DFT results

| formula | system | theory | remark | net s spin on the atom (in its PAW sphere) [electrons] | net p spin on the atom (in its PAW sphere) [electrons] | net d spin on the atom (in its PAW sphere) [electrons] |
|---|---|---|---|---|---|---|
| amorphous InGaZnO4 (cooled at 3 K/ps) | In atom (neighbours O at 2.03, 2.11 and 2.18 Å; H at 1.77 Å; nearest metal In at 3.06 Å; 1.77 Å from the defect) at an O vacancy with one H 2.5 Å away (charge 0; as H on metal; the missing O was bonded to 3 In; the metals nearest to the vacant site are In at 2.1 Å, In at 2.1 Å, In at 2.2 Å, Zn at 2.9 Å and Ga at 3.5 Å) | r2SCAN meta-GGA | a learned potential made the glass; it may ionize in a larger cell; this form is never the stable one in HSE06 | 0.014 | 0.026 | 0.010 |